Calculated properties

Formula	Symmetry	System	Theory	Remark	Critical true stress σ_c (elastic instability occurs first) [GPa]	Engineering shear strain at the onset of instability [%]
Ga2O3	R-3c, #167	corundum phase, relaxed shear deformation on the (0001) plane in the [-1100] direction	DFT-r2SCAN	not checked against measurements; approximate; only a few wavevectors were tested	10.9	14.3
Sn	I41/amd, #141	β-Sn structure, shear on the (110) plane in the [001] direction, all other stress components relaxed	DFT-r2SCAN	not checked against measurements; approximate; only a few wavevectors were tested	1.99	8.6